compound, symmetry, case, functional, calculated band gap [eV]
ordered Ge0.125Si0.875, No. 121, -, GFN1-xTB (tight binding), 0.30
BaNbO3, Cmmm, on the lattice of SrNbO3, HSE06, 0.00